crystal  case  method  distance from the Ag atom to its nearest neighbour, P (charge 0) [Å]  displacement of the Ag atom from the lattice site (charge 0) [Å]  distance from the Ag atom to its nearest neighbour, P (charge -1) [Å]  displacement of the Ag atom from the lattice site (charge -1) [Å]  distance from the Ag atom to its nearest neighbour, P (charge -2) [Å]  displacement of the Ag atom from the lattice site (charge -2) [Å]
zinc blende indium(III) phosphide  Ag_In  DD-RSH-CAM  2.48  0.02  2.47  0.02  2.46  0.00